Task: estimate the hybrid DFT (HSE06) result for NaBiHf₂O₆ [Imm2] (+1% [001] uniaxial strain).
Answer: calculated smallest valence-to-conduction band gap at the same k-point 4.684 eV, strain-induced change in total energy 0.613 meV atom⁻¹ and uniaxial stress σ (positive in tension) 1.555 GPa

Q: What does DFT-PBEsol give for Ba₄ZnCuO₆ [C2/m] (remark: doubtful)?
A: The hole effective mass (harmonic mean over directions) is 2.230 m_0.

Task: estimate the DFT (r2SCAN) result for Mg₂SeTe [P3m1].
Answer: formation energy per atom -1.24 eV/atom

Q: What does DFT (r2SCAN) give for Cd6HgSe3Te4 [R3m]?
A: The hole effective mass (harmonic mean over directions) is 0.179 m_0.